Calculated properties

| crystal | space group | system | functional | result |
|---|---|---|---|---|
| MgAgZn | Imma | - | r2SCAN | Drude plasma energy ħΩ_p 6.51 eV; rms Fermi velocity ⟨v_F²⟩^(1/2) 10.4 ×10⁵ m/s; bulk resistivity × electron mean free path 13.1 ×10⁻¹⁶ Ω m²; ω_p,min 5.93 eV; maximum Drude plasma frequency 6.95 eV; resistivity–mean free path product along the best axis 11.4 ×10⁻¹⁶ Ω m² |
| MgCo₆As₂P₂ | Amm2 | - | r2SCAN | principal EFG component V_zz at the Mg site 0.70 ×10²¹ V/m²; η of the EFG at Mg 0.03; magnitude of e²qQ/h at the Mg site 3.35 MHz; frequency of the uppermost Mg NQR line 1.00 MHz; principal EFG component V_zz at the As site -6.85 ×10²¹ V/m²; η of the EFG at As 0.79 |
| Ir₅Ga₃ | Cmmm | 193Ir Mössbauer spectroscopy | r2SCAN | average Mössbauer isomer shift (IS) referenced to iridium metal -0.74 mm/s |
| BaEuCu₂Sb₂ | P-3m1 | - | r²SCAN+rVV10 | E_F-referenced center of mass of the occupied Cu 3d partial DOS -3.29 eV; 5s orbital population per Sb atom (occupied states) 1.6; E_F-referenced center of mass of the occupied Sb 5s partial DOS -9.85 eV; 5p orbital population per Sb atom (occupied states) 4.3; E_F-referenced center of mass of the occupied Sb 5p partial DOS -2.92 eV |
| In2SiO5 | Pnnm | - | r²SCAN shifted to the HSE06 gap | E_onset (direct absorption, α = 1/μm) 4.12 eV; calculated absorption edge offset above E_g 0.28 eV; E_onset (direct absorption, α = 10/μm) 5.55 eV; α_dir(589 nm) 0.00 per μm; photovoltaic efficiency limit of a 0.5 μm film from direct optical transitions 0.0 % |
| CsRbUO₄ | I4mm | - | r²SCAN+SOC | SOC-induced valence-band spin splitting 0.00 meV; valence-band spin-splitting strength α_v 0.07 eV Å; conduction-band spin splitting Δ_c 0.00 meV |
| BaBiCoO₄ | P-1 | - | r²SCAN+U | d_NN(Co–O) 1.75 Å; d_NN(Bi–O) 2.05 Å; d_NN(Ba–O) 2.62 Å |
| Li₂CaNbF₈ | I-4 | - | r2SCAN | V/N 11.2 Å^3/atom |